DFT results

- InGaZnO$_4$ in the amorphous state, O atom (bonded to 2 In and 1 Ga; 2.60 Å from the defect) at an O vacancy holding one H (charge +1; as H on metal; the missing O was bonded to 2 Ga and 1 Zn; nearest metals Ga at 1.8 Å, Zn at 2.0 Å, Ga at 2.8 Å, Zn at 3.2 Å and In at 3.3 Å): HSE06 on r²SCAN geometries (remark: such values missed their lab check; a learned potential made the glass) C_Q (e²qQ/h) of ¹⁷O 5.33 MHz